First-principles data

* tetragonal perovskite BaTiO₃, Au interstitial defect (Auᵢ): r2SCAN (remark: the perfect host is probably unstable at 0 K) QTAIM charge of the Au atom with the defect in the +3 charge state 1.05 e, QTAIM charge of the Au atom with the defect in the +1 charge state 0.39 e
* cubic BAs (F-43m), Au on B's site: r2SCAN QTAIM charge of the Au atom with the defect in the +1 charge state -0.38 e, QTAIM charge of the Au atom with the defect in the 0 charge state -0.47 e, QTAIM charge of the Au atom with the defect in the -1 charge state -0.52 e, QTAIM charge of the Au atom with the defect in the -2 charge state -0.59 e